Cs3Ge2Br3Cl4 (Imm2) | r2SCAN+rVV10 shifted to the HSE06 gap | direct absorption at 589 nm: 4.5 per μm | efficiency of an ideal solar cell 0.5 μm thick by direct absorption: 27.7 %
Pr₂OCl₃ (C2/m, no. 12) | r2SCAN+rVV10 shifted to the HSE06 gap (remark: 4f levels left out) | direct absorption at 589 nm: 14 per μm